Simulation summary

Zn(Me-amd)(C2H5) adsorbed on Ir(111), Me-amd: N,N'-dimethylacetamidinate by rev-vdW-DF2 -> shortest bond from adsorbate Zn to surface Ir 2.55 Å, shortest bond from adsorbate N to surface Ir 2.09 Å, shortest bond from adsorbate C to surface Ir 2.10 Å, Zn-C bond length within the adsorbate 1.98 Å, C-C bond length within the adsorbate 1.52 Å, longest C-N bond length within the adsorbate 1.49 Å